At the r²SCAN level, the (11-20) facet of NiB₄ (R-3m) (7.2 Å thick film) shows a DOS within ~0.2 eV of EF of 0.156 states/eV per atom.

At the r²SCAN level, the (10-10) facet of CaNi₂ (P6₃/mmc) (13.0 Å thick film) shows a DOS within ~0.2 eV of EF of 1.071 states/eV per atom.

According to r²SCAN, a slab cut parallel to the (110) plane of Pd₈In (slab thickness ca. 12 Å, Miller indices {100} referred to the underlying cubic lattice) has a DOS within ~0.2 eV of EF of 1.164 states/eV per atom.

At the HSE06 level, the (11-20) facet of Be₂Hf (P6/mmm) (15.1 Å thick film) shows a DOS within ~0.2 eV of EF of 0.556 states/eV per atom.

According to HSE06, the (010) surface of FeCoPt2 (Cm) (6.7 Å film) has a DOS within ~0.2 eV of EF of 0.258 states/eV per atom, a spin polarisation in the vicinity of the Fermi level of -6.70 % and a highest spin moment of any atom of 3.501 Bohr magnetons.

At the HSE06 level, the (100) facet of Sc₂MoGa₅ (I4mm) (12.3 Å thick film) shows a DOS within ~0.2 eV of EF of 0.345 states/eV per atom.

At the r²SCAN level, ordered In₀.₅Ga₀.₅P₀.₂₅Sb₀.₇₅ (R-3m) shows a DOS within ~0.2 eV of EF of 0.450 states/eV per atom.

At the HSE12s level, the (110) surface of Nb3In (P4/mmm) (9.6 Å film) (remark: doubtful) shows a DOS within ~0.2 eV of EF of 0.782 states/eV per atom.

At the optB88-vdW level, the (10-10) facet of TaAu₅ (P-62m) (4.3 Å thick film) shows a DOS within ~0.2 eV of EF of 1.252 states/eV per atom.

At the r²SCAN level, the (110) facet of Pt₃Cu (P4/mmm) (7.7 Å thick film) shows a DOS within ~0.2 eV of EF of 1.148 states/eV per atom.

According to PBEsol, the (110) facet of ordered Mg₀.₈Zn₀.₂Ag (P4/mmm) (9.2 Å thick film) (remark: doubtful) has a DOS within ~0.2 eV of EF of 0.374 states/eV per atom.

According to r2SCAN+rVV10, the (11-20) facet of RhNi₂Te₆ (P-31m) (6.7 Å thick film) has a DOS within ~0.2 eV of EF of 0.679 states/eV per atom.

At the PBEsol level, the (110) facet of ordered Ta₂W₂.₅Mo₀.₅ (P4/mmm) (6.8 Å thick film) shows a DOS within ~0.2 eV of EF of 0.966 states/eV per atom.

According to HSE06, Hf₂WTiC₄ (R3m) has a DOS within ~0.2 eV of EF of 0.165 states/eV per atom.

According to PBEsol, the (110) facet of Mg₂NbPd₃ (P4/mmm) (8.2 Å thick film) has a DOS within ~0.2 eV of EF of 0.592 states/eV per atom.

According to HSE06, the (100) facet of TiAu₄ (I4/m) (12.9 Å thick film) has a DOS within ~0.2 eV of EF of 0.414 states/eV per atom.

According to HSE03, La₅Ag₄ (C2/m) has a DOS within ~0.2 eV of EF of 1.075 states/eV per atom.

At the PBEsol level, the (100) facet of Nb₄Ru₅Co (C2/m) (13.3 Å thick film) shows a DOS within ~0.2 eV of EF of 0.706 states/eV per atom.

According to BEEF-vdW, the (010) surface of Ru2CuAl3 (Cmmm) (18.7 Å film) has a DOS within ~0.2 eV of EF of 0.370 states/eV per atom.

According to WC, Sc₄Ru₂PdGa (R-3m) has a DOS within ~0.2 eV of EF of 0.485 states/eV per atom.

At the r2SCAN+rVV10 level, the (10-10) facet of Pd₂NiSb₆ (P-31m) (11.4 Å thick film) shows a DOS within ~0.2 eV of EF of 0.530 states/eV per atom.

According to r²SCAN, VCr₈ (I4/mmm) has a DOS within ~0.2 eV of EF of 0.531 states/eV per atom.

According to HSE06, YMnSiN (P4/nmm) has a DOS within ~0.2 eV of EF of 0.302 states/eV per atom, a spin polarisation in the vicinity of the Fermi level of -25.16 % and a highest spin moment of any atom of 2.611 Bohr magnetons.

According to r2SCAN+rVV10, the (11-20) facet of Ni₃GeSi (P-6m2) (11.4 Å thick film) has a DOS within ~0.2 eV of EF of 0.509 states/eV per atom.